r2SCAN meta-GGA run on crystalline AlTi on amorphous HfO2 (remark: a learned potential made the glass; this method failed its lab check) finished: effective metal work function = 3.766 eV
r2SCAN+rVV10 run on NiFe2O4(100) [spinel (110)] with an Ag3PO4(110) overlayer finished: work of interfacial separation = 1.30 J/m², minimum atom–atom distance between film and substrate = 2.11 Å, interfacial dipole energy = -1.10 eV
r2SCAN+rVV10 run on CoAsS(010) with a Pt2Si3(10-10) overlayer (remark: this method failed a lab check: work of separation) finished: work of interfacial separation = 1.38 J/m²
r2SCAN with HSE06 band edges run on Er on InAs(100) (remark: this method failed a lab check: a barrier's change between two contacts on one III–V crystal; this method failed a lab check: a barrier's change between two nitrides or other such compounds on Si or Ge; 4f levels left out) finished: n-type Schottky barrier height = -0.73 eV, p-type Schottky barrier height = 0.98 eV
r2SCAN+rVV10 with HSE06 band edges run on CuAlSe2(110) on top of ZnSe(110) finished: band offset VBM(CuAlSe2) − VBM(ZnSe) = 0.37 eV
r2SCAN+rVV10 run on Sn(100) on Si-ended Mo3Si(110) (A15 structure) finished: work of separation (WoS) = 1.50 J/m², contact angle = 0 degrees, separation between the metal and substrate slabs = 1.96 Å
r2SCAN+rVV10 run on tetragonal BaTiO3(100) with an Ag2ZnSnS4(001) overlayer finished: work of interfacial separation = 0.82 J/m², minimum atom–atom distance between film and substrate = 2.51 Å, interfacial dipole energy = -0.20 eV
r2SCAN+rVV10 with HSE06 band edges run on LaInO3(001) (orthorhombic perovskite type) with a Co(0001) overlayer finished: n-type Schottky barrier height = 1.37 eV
r2SCAN+rVV10 run on La2SiO5(100) (X1 oxyorthosilicate type) with a Ni(111) overlayer (remark: this method failed a lab check: a work of adhesion's change between two substrates) finished: work of separation (WoS) = 1.19 J/m², work of adhesion (capped at twice the metal surface energy) = 1.19 J/m², contact angle = 121 degrees
r2SCAN+rVV10 run on RuAl(110)/single-layer Bi2Te3 junction (remark: the sheet didn't stay whole) finished: rigid work of separation = 2.085 J/m², sheet-to-surface distance = 2.362 Å, contact work function = 4.784 eV, vacuum-level shift ΔE_vac upon sheet adsorption = -0.047 eV
r2SCAN+rVV10 run on Ni3Sn4(001) with a ScPt3(100) overlayer finished: work of interfacial separation = 3.69 J/m², minimum atom–atom distance between film and substrate = 2.63 Å, contact potential = 0.86 eV
a dielectric-dependent hybrid with spin–orbit coupling run on SrTiO3/Sr0.5Pb0.5TiO3 on SrTiO3(001) finished: band offset VBM(SrTiO3) − VBM(Sr0.5Pb0.5TiO3) = -0.843 eV, theoretical band gap Eg of SrTiO3 = 3.447 eV, theoretical band gap Eg of Sr0.5Pb0.5TiO3 = 2.535 eV
r2SCAN with HSE06's opening run on amorphous-SiO2/mostly crystalline HfO2 interface with an oxide layer of Al and Be in a 50:50 ratio at a dose of 3.6×10¹⁴ cations per cm² (remark: a learned potential made the glass; this method failed its lab check) finished: theoretical VBM-to-CBM gap of the slab = 5.031 eV
r2SCAN meta-GGA run on carbon replacing nitrogen at the TiN(111)-on-GaN(10-10) interface, 3.03×10¹⁴ per cm² (remark: the contact is strongly strained; a lone dopant may differ; an idealized interface; this method failed its lab check on Si and Ge) finished: ΔE (substituting for N in bulk GaN, relative to the main interface site) = 1.32 eV, ΔE (replacing N in GaN atomic layer 6, with respect to the main interface site) = 1.16 eV, energy relative to the main interface site (N site, third atomic layer of GaN) = 0.87 eV, relative energy (N site in the 2nd atomic layer of GaN vs. main interface site) = 0.22 eV, E(N site, 1st atomic layer of GaN) − E(main interface site) = 0.59 eV, E(N site, 1st atomic layer of TiN) − E(main interface site) = 0.39 eV
r2SCAN with hybrid band edges run on Sc0.9La0.1O0.91N0.39 gate dielectric on GaN (remark: a learned potential made the glass) finished: ΔEv (barrier for holes from GaN into Sc0.9La0.1O0.91N0.39) = -0.368 eV
r2SCAN with hybrid band edges run on Si0.9Ba0.1O1.9 gate dielectric on 4H-SiC (remark: a learned potential made the glass) finished: ΔEv (barrier for holes from 4H-SiC into Si0.9Ba0.1O1.9) = 2.384 eV
r2SCAN meta-GGA run on crystalline W3MoN4 on amorphous HfSiO4 with 4.5 O/nm² between them (remark: a learned potential made the glass; this method failed its lab check) finished: effective metal work function = 5.164 eV
r2SCAN+rVV10 with HSE06 band edges run on cubic GeTe(110) on top of Y2Ti2O7(110) finished: band offset VBM(GeTe) − VBM(Y2Ti2O7) = 3.92 eV, band offset CBM(GeTe) − CBM(Y2Ti2O7) = -0.30 eV
r2SCAN meta-GGA run on Si0.7Nd0.3O1.85 gate dielectric on GaN (remark: a learned potential made the glass) finished: gate dielectric density = 3.739 g/cc, insulator ε∞ = 2.708
r2SCAN meta-GGA run on Ag(110)/GaAs(110) interface with Zn on the Ga site, 0.73×10¹⁴ per cm² (remark: the reference site may not be converged; an idealized interface; this method failed its lab check on Si and Ge) finished: energy of segregation to the interface from within GaAs = -0.56 eV
r2SCAN+rVV10 with HSE06 band edges run on PdSe2(001) on top of Xe(110) finished: band offset VBM(PdSe2) − VBM(Xe) = 2.95 eV
r2SCAN with HSE06 band edges run on Ru2B3 on GaAs(110) (remark: this method failed its lab check) finished: n-type Schottky barrier height = 0.47 eV, p-type Schottky barrier height = 0.76 eV
r2SCAN meta-GGA run on La3In on GaN(10-10) finished: interfacial energy = -0.97 J/m²
r2SCAN+rVV10 with HSE06 band edges run on P-3m1 HfS2(0001) on P-4m2 HgCdTe2(100) [zincblende (110)] finished: band offset VBM(HfS2) − VBM(HgCdTe2) = -1.52 eV, band offset CBM(HfS2) − CBM(HgCdTe2) = -0.11 eV